r2SCAN predicts that Al<sub>4</sub>TiSc (F-43m) has a frequency of the lowest Γ-point optical mode (negative values denote imaginary frequencies) of 153.6 1/cm.
PBEsol predicts that Sn<sub>2</sub>Ge<sub>2</sub>SSe<sub>3</sub> (R3m) (remark: doubtful: it relaxed to a cell whose proportions differ from the given one's by over 8%) has a volume of 23.4 Å³ per atom.
r2SCAN predicts that Mo2SiGe (Cmmm) has a ΔH<sub>f</sub> of 0.13 eV/atom.
r2SCAN predicts that YTi2Al6 (P6/mmm) has a ΔH<sub>f</sub> of -0.34 eV/atom.